Simulation summary

We ran HSE06 on La on Al's site next to interstitial O in alpha-Al2O3 (R-3c) (charge +2, spin 1, about C1 symmetry, nucleus: O with 3 Al at 1.88 to 2.01 Å and 1 O at 2.10 Å, with the most spin) and found that its principal ¹⁷O hyperfine value (smallest in size) is 16.8 MHz, its principal ¹⁷O hyperfine value (middle in size) is 17.0 MHz, its principal ¹⁷O hyperfine value (largest in size) is -123 MHz and its core-polarization part of the isotropic ¹⁷O hyperfine coupling is 39.3 MHz.
When the Si–C complex (SiHf–CO) in ferroelectric orthorhombic HfO2 (charge +1, spin 1/2, on the O site with 4 Hf at a mean 2.18 Å, about C1 symmetry, nucleus: O with 3 Hf at 2.07 to 2.13 Å, 2.67 Å from the atom with the most spin) is calculated with HSE06 (remark: the electron may be partly the host's own), the principal ¹⁷O hyperfine value (smallest in size) is -16.1 MHz, the principal ¹⁷O hyperfine value (middle in size) is -16.3 MHz, the principal ¹⁷O hyperfine value (largest in size) is -31.0 MHz and the core-polarization part of the isotropic ¹⁷O hyperfine coupling is 3.65 MHz.